First-principles data

Q: What does DFT-r2SCAN give for V<sub>3</sub>CuO<sub>8</sub> in C2/m (biaxially strained by +1% in the (010) plane) (remark: doubtful: the result may have an error that comes from the set-up or the analysis)?
A: The total magnetic moment per atom is 0.15 μB/atom.

Task: estimate the DFT-PBEsol result for MnNaAgTe<sub>2</sub> in F222.
Answer: total magnetic moment per atom 0.00 μB/atom

Task: estimate the DFT-r2SCAN result for Co<sub>21</sub>Mn<sub>2</sub>B<sub>6</sub> in Fm-3m (ε<sub>biax</sub> = +1.5% in the (001) plane, all other strains zero).
Answer: total magnetic moment per atom 1.30 μB/atom

Task: estimate the DFT-r2SCAN result for NiPd<sub>2</sub>Fe<sub>4</sub>Mn in P4/mmm (+2.4% uniaxial deformation along [100], cell otherwise fixed).
Answer: total magnetic moment per atom 2.15 μB/atom

Task: estimate the WC result for HfZrRuCo in F-43m.
Answer: total magnetic moment per atom 0.23 μB/atom

Task: estimate the DFT-HSE06 result for V<sub>2</sub>W<sub>2</sub>STe<sub>7</sub> in P3m1 (biaxially strained by -1% in the (0001) plane).
Answer: total magnetic moment per atom 0.17 μB/atom

Task: estimate the DFT (LDA) result for FeKO<sub>6</sub>I in P312 (at 5 GPa).
Answer: total magnetic moment per atom 0.22 μB/atom

Task: estimate the PBEsol+SOC result for Gd3In5O12 in Ia-3d.
Answer: total magnetic moment per atom 1.04 μB/atom

Task: estimate the DFT-r2SCAN result for CoIrHfSc in F-43m.
Answer: total magnetic moment per atom 0.26 μB/atom

Q: What does PBEsol+U give for Cr<sub>2</sub>BaO<sub>5</sub> in Pmmn (uniaxial strain ε = +4.5% along [001])?
A: The total magnetic moment per atom is 0.00 μB/atom.

Q: What does DFT-r2SCAN give for VAu2 in Cmcm (-3% uniaxial strain along [100])?
A: The total magnetic moment per atom is 0.00 μB/atom.

Task: estimate the DFT-r2SCAN result for CuCo<sub>5</sub> in P-6m2.
Answer: total magnetic moment per atom 1.47 μB/atom